First-principles data

Q: What does rev-vdW-DF2 give for rhombohedral Hf3Co4Al (R-3m, rhombohedral)?
A: The net spin moment is 0.4 μB/atom.

Task: estimate the optB88-vdW result for cubic TiMoMn4 (F-43m, cubic).
Answer: calculated bandgap 0.0 eV